Computed values

Crystal	Case	Theory	Shortest bond from adsorbate I to surface Ta [Å]	Shortest bond from adsorbate Si to surface Ta [Å]	Shortest bond from adsorbate H to surface Ta [Å]
SiH2I2 adsorbed on bare Ta(110)	coverage 0.81 per nm², reacted: split into SiH (on Ta), H (on Ta) and 2 × I (on Ta), 1 Si-H and 2 I-Si bonds opened	r2SCAN+rVV10	2.84	2.50	1.99